Within r2SCAN meta-GGA, a Ga atom (bonded to 4 O; 2.79 Å from the defect) at interstitial H (charge -1; as H on metal; nearest metals Ga at 1.6 Å, Zn at 1.8 Å, Ga at 2.8 Å, Ga at 2.9 Å and In at 3.1 Å) in In-Ga-Zn oxide (amorphous, 1:4:1 metal atomic ratio) (remark: such values missed their lab check; a learned potential made the glass; usually not the lowest form at this charge; includes a lasting rearrangement of the glass) is found to have a quadrupole coupling C_Q of ⁷¹Ga of 17.3 MHz and a field-gradient asymmetry η of 0.22. A Ga atom (with a share of the trapped electrons; neighbours O at 1.86, 1.87 and 2.05 Å; nearest metal Zn at 2.40 Å; 2.12 Å from the defect) at an O vacancy with one H 2.5 Å away (charge -1; as H on metal; the missing O was bonded to 2 Ga and 2 Zn; the metals nearest to the vacant site are Zn at 1.6 Å, Ga at 2.1 Å, Ga at 2.2 Å, Zn at 2.4 Å and Ga at 3.6 Å) in amorphous gallium zinc oxide with an atomic Ga:Zn ratio of 2:1 was studied in r2SCAN meta-GGA (remark: such values missed their lab check; a learned potential made the glass; metals trap two of the electrons), where its quadrupole coupling C_Q of ⁷¹Ga equals 33.7 MHz and its field-gradient asymmetry η equals 0.50. Within HSE06 on r²SCAN geometries, a Ga atom (bonded to 5 O; 1.99 Å from the defect) at an O vacancy (charge +2; the missing O was bonded to 3 Ga; nearest metals Ga at 1.4 Å, Ga at 2.0 Å, Ga at 2.3 Å, Ga at 2.7 Å and Ga at 3.3 Å) in amorphous form of Ga$_2$O$_3$ (remark: such values missed their lab check; a learned potential made the glass) is found to have a quadrupole coupling C_Q of ⁷¹Ga of -16.9 MHz. A Ga atom (bonded to 4 O at 1.78 to 1.90 Å) in In-Ga-Zn oxide (amorphous, 1:2:1 metal atomic ratio) (no defects, quench #7) was studied in LAK on r²SCAN geometries (remark: such values missed their lab check; a learned potential made the glass), where its quadrupole coupling C_Q of ⁷¹Ga equals 22.8 MHz. Within HSE06 on r²SCAN geometries, a Ga atom (bonded to 5 O; to 4 O without the defect; 2.47 Å from the defect) at interstitial H (charge -1; as a hydroxyl; nearest metals In at 2.4 Å, Ga at 2.4 Å, Ga at 2.5 Å, Ga at 2.8 Å and Ga at 3.1 Å) in amorphous indium gallium oxide with an atomic In:Ga ratio of 1:1 (remark: such values missed their lab check; a learned potential made the glass; it may ionize in a larger cell; metals trap two of the electrons, and in HSE06 such forms are almost never as stable as charge +1) is found to have a quadrupole coupling C_Q of ⁷¹Ga of -13.5 MHz. Within LAK on r²SCAN geometries, a Ga atom (bonded to 4 O at 1.83 to 1.89 Å) in amorphous gallium zinc oxide with an atomic Ga:Zn ratio of 5:1 (no defects, quench #8) (remark: such values missed their lab check; a learned potential made the glass) is found to have a quadrupole coupling C_Q of ⁷¹Ga of -7.9 MHz. A Ga atom (bonded to 5 O; to 4 O without the defect; 3.85 Å from the defect) at an O vacancy with one H 3.0 Å away (charge -1; as H on metal; the missing O was bonded to 1 In, 1 Ga and 1 Zn; the metals nearest to the vacant site are Zn at 1.6 Å, In at 2.0 Å, Ga at 2.5 Å, Zn at 3.1 Å and Zn at 3.5 Å) in a-InGaZnO$_4$ (cooling rate 270 K/ps) was studied in r2SCAN meta-GGA (remark: such values missed their lab check; a learned potential made the glass; it may ionize in a larger cell; metals trap two of the electrons, and in HSE06 such forms are almost never as stable as charge +1; includes a lasting rearrangement of the glass; the sign means little, as η is near 1), where its quadrupole coupling C_Q of ⁷¹Ga equals -16.5 MHz and its field-gradient asymmetry η equals 1. Within r2SCAN meta-GGA, a Ga atom (bonded to 4 O; 3.59 Å from the defect) at an O vacancy holding one H (charge +1; as H on metal; the missing O was bonded to 3 In and 1 Ga; nearest metals Ga at 1.8 Å, In at 2.2 Å, In at 2.3 Å, In at 2.8 Å and Ga at 3.4 Å) in amorphous In-Ga oxide (In:Ga = 3:1) (remark: such values missed their lab check; a learned potential made the glass) is found to have a quadrupole coupling C_Q of ⁷¹Ga of -8.9 MHz and a field-gradient asymmetry η of 0.86. Within HSE06 on r²SCAN geometries, a Ga atom (bonded to 4 O; 3.36 Å from the defect) at interstitial H (charge -1; as H on metal; nearest metals Zn at 1.6 Å, Zn at 1.8 Å, Ga at 3.1 Å, Ga at 3.2 Å and Zn at 3.3 Å) in amorphous gallium zinc oxide with an atomic Ga:Zn ratio of 1:1 (remark: such values missed their lab check; a learned potential made the glass; usually not the lowest form at this charge) is found to have a quadrupole coupling C_Q of ⁷¹Ga of 16.9 MHz. Within HSE06 on r²SCAN geometries, a Ga atom (bonded to 4 O; 3.61 Å from the defect) at an O vacancy with one H 2.2 Å away (charge -1; as H on metal; the missing O was bonded to 3 Ga; the metals nearest to the vacant site are Ga at 1.5 Å, Ga at 1.6 Å, Ga at 2.2 Å, In at 3.2 Å and Ga at 3.4 Å) in amorphous indium gallium oxide with an atomic In:Ga ratio of 1:5 (remark: such values missed their lab check; a learned potential made the glass; metals trap two of the electrons, and in HSE06 such forms are almost never as stable as charge +1) is found to have a quadrupole coupling C_Q of ⁷¹Ga of 24.1 MHz. Within LAK on r²SCAN geometries, a Ga atom (bonded to 4 O at 1.82 to 1.86 Å) (the higher in coupling of 2 such) in In-Ga-Zn oxide (amorphous, 2:1:2 metal atomic ratio) (no defects, quench #5) (remark: such values missed their lab check; a learned potential made the glass) is found to have a quadrupole coupling C_Q of ⁷¹Ga of 13.5 MHz. Within LAK on r²SCAN geometries, a Ga atom (bonded to 4 O at 1.80 to 1.98 Å) in amorphous In-Ga-Zn oxide (In:Ga:Zn = 2:3:1) (defect-free, quenched sample 6) (remark: such values missed their lab check; a learned potential made the glass) is found to have a quadrupole coupling C_Q of ⁷¹Ga of 25.0 MHz. A Ga atom (bonded to 5 O; 3.42 Å from the defect) at interstitial H (charge +1; as a hydroxyl; nearest metals Zn at 2.4 Å, In at 2.6 Å, Zn at 2.8 Å, Ga at 3.2 Å and Ga at 3.4 Å) in amorphous In-Ga-Zn oxide (In:Ga:Zn = 3:2:1) was studied in r2SCAN meta-GGA (remark: such values missed their lab check; a learned potential made the glass), where its quadrupole coupling C_Q of ⁷¹Ga equals 20.6 MHz and its field-gradient asymmetry η equals 0.71. A Ga atom (bonded to 4 O at 1.83 to 1.95 Å) in amorphous indium gallium oxide with an atomic In:Ga ratio of 1:2 (no defects, quench #3) was studied in r²SCAN with semicore states (remark: such values missed their lab check; a learned potential made the glass), where its quadrupole coupling C_Q of ⁷¹Ga equals 24.7 MHz. A Ga atom (bonded to 4 O; 3.09 Å from the defect) at interstitial H (charge +1; as a hydroxyl; nearest metals In at 2.5 Å, In at 2.7 Å, In at 2.7 Å, In at 2.8 Å and In at 2.9 Å) in amorphous indium gallium oxide with an atomic In:Ga ratio of 2:1 was studied in r2SCAN meta-GGA (remark: such values missed their lab check; a learned potential made the glass), where its quadrupole coupling C_Q of ⁷¹Ga equals 15.6 MHz and its field-gradient asymmetry η equals 0.58. A Ga atom (bonded to 4 O at 1.81 to 1.93 Å) in amorphous gallium zinc oxide with an atomic Ga:Zn ratio of 1:5 (no defects, quench #3) was studied in r²SCAN with semicore states (remark: such values missed their lab check; a learned potential made the glass), where its quadrupole coupling C_Q of ⁷¹Ga equals -21.7 MHz.